Within r2SCAN+rVV10, B substituting for Si (site 4 of 6) in Sn2Ge2Si3 in Cm (1 in 18) (remark: doubtful: it includes the strain energy of another functional's geometry) is found to have a substitution energy of 1.2 eV.
Mo_{Nb} in WC-type NbN in P-6m2 (sublattice concentration 1/18) was studied in PET-OMat-S (machine-learned potential), where its substitution energy equals 1.4 eV.
F_{O} (2-fold site) in PdHgRh2O6 (palladium mercury rhodium oxide) in Cmmm (sublattice concentration 1/18) was studied in DFT-PBEsol, where its substitution energy equals -1.2 eV.
Within r2SCAN+rVV10, Au_{Pt} (4-fold site) in Sr2RuPt3Ge4 (strontium ruthenium platinum germanide) in P-4m2 (sublattice concentration 1/9) (remark: doubtful: it includes the strain energy of another functional's geometry) is found to have a substitution energy of 1.2 eV.
Zn_{Ga} in Ta-Ru-Rh-Ga compound TaRuRhGa in I-4m2 (sublattice concentration 1/8) was studied in DFT-HSE06, where its substitution energy equals 0.4 eV.
Within SevenNet-l3i5 (machine-learned potential), Zr_{Hf} in Hf2Ge (hafnium germanide) in I4/mcm (sublattice concentration 1/16) is found to have a substitution energy of -0.1 eV.
Be_{Mg} (6-fold site) in Mg2PdO4 (magnesium palladium oxide) in Imma (sublattice concentration 1/16) was studied in SevenNet-l3i5 (machine-learned potential), where its substitution energy equals 1.1 eV.
Ru_{Fe} in Fe-Pd-In compound FePd6In in P4/mmm (sublattice concentration 1/4) was studied in DFT-r2SCAN, where its substitution energy equals 1.0 eV.